Al1 O4 V1 [No. 216], +1% biaxial strain in the (001) plane / DFT-LDA / E(ε) − E(0): 0.892 meV per atom / direction-averaged in-plane stress σip (positive for tension): 0.697 GPa
Ir1 O2 [No. 136], -1% uniaxial strain along [110] / SevenNet-0 (machine-learned potential) / E(ε) − E(0): 0.944 meV per atom / axial stress under uniaxial loading (tensile positive): -2.748 GPa
O3 Te1 [No. 167], -1.2% biaxial strain in the (0001) plane / DFT (r2SCAN) / E(ε) − E(0): 2.003 meV per atom / direction-averaged in-plane stress σip (positive for tension): -1.963 GPa
CdI2-type SnSe2, +1.5% uniaxial strain along [11-20] / DFT-LDA / E(ε) − E(0): 1.579 meV per atom / axial stress under uniaxial loading (tensile positive): 1.353 GPa
delafossite YCuO2 [R-3m], +4.5% shear strain between [11-20] and [1-100] / DFT (r2SCAN) / E(ε) − E(0): 5.974 meV per atom / σ_shear: 2.773 GPa
Al1 Mn1 Sn1 [No. 62], +1.6% biaxial strain in the (001) plane / DFT (r2SCAN) / E(ε) − E(0): 4.182 meV per atom / direction-averaged in-plane stress σip (positive for tension): 2.700 GPa
rock salt NaF [No. 225], -1.5% biaxial strain in the (111) plane / DFT-LDA / E(ε) − E(0): 2.281 meV per atom / direction-averaged in-plane stress σip (positive for tension): -1.656 GPa
ordered AlP0.5Sb0.5 [No. 156], -1.5% uniaxial strain along [11-20] / DFT (PBEsol) / E(ε) − E(0): 1.717 meV per atom / axial stress under uniaxial loading (tensile positive): -1.477 GPa
Cu2 La1 Mg1 [No. 225], +3.6% biaxial strain in the (111) plane / DFT (r2SCAN) (remark: doubtful) / E(ε) − E(0): 8.182 meV per atom
CrNb2CN2 [Immm], +1.5% biaxial strain in the (010) plane / DFT (PBEsol) (remark: doubtful) / E(ε) − E(0): 8.167 meV per atom
Al1 Ga3 Mg2 O8 [No. 166], +3% shear strain between [11-20] and [1-100] / DFT (PBEsol) / E(ε) − E(0): 2.690 meV per atom / σ_shear: 2.813 GPa
wurtzite MgTe [No. 186], +0.75% biaxial strain in the (0001) plane / WC / E(ε) − E(0): 0.560 meV per atom / direction-averaged in-plane stress σip (positive for tension): 0.425 GPa
In3 N7 Sc4 [No. 160], -3% uniaxial strain along [0001] / BEEF-vdW / E(ε) − E(0): 11.26 meV per atom / axial stress under uniaxial loading (tensile positive): -9.567 GPa
Ge1 Si1 Ta2 Ti2 [No. 99], +2.25% shear strain between [110] and [001] / PET-OMAD-S (machine-learned potential) / E(ε) − E(0): 1.467 meV per atom / σ_shear: 1.390 GPa
Br6 Cs2 Hg1 Sn1 [No. 148], +3.6% biaxial strain in the (0001) plane, other dimensions held / MACE-MPA-0+D3(BJ) (machine-learned potential) (remark: doubtful) / E(ε) − E(0): 15.51 meV per atom / direction-averaged in-plane stress σip (positive for tension): 1.690 GPa
gurimite (Ba3V2O8), +0.75% uniaxial strain along [1-100] / DFT (r2SCAN) / E(ε) − E(0): 0.220 meV per atom / axial stress under uniaxial loading (tensile positive): 0.594 GPa